crystal, system, theory, remark, "Co 2p3/2 BE (vs. EF, one-point calibration to experiment) [eV]"
bare Co(0001), "surface Co atom (bonded to 9 Co, and to I of the adsorbate; level with the adsorbate-free surface's top heavy atom; one of 7 alike) beside intact adsorbed HfI4, coverage 1.19 per nm²", RPBE ΔSCF on r2SCAN+rVV10 geometries, "its lab check passed, but had no case like this; its calibration, in a metal, may not carry over; about the mean of a spin-split line", 778.07